Calculated properties

Calculations on wurtz-kesterite Ag2S4SiZn with DFT (r2SCAN) yield an average total dielectric constant (electronic + ionic) of 8.6, an average polar optical phonon energy ħω_po of 35 meV and an average phonon energy ⟨ħω⟩ of 27 meV.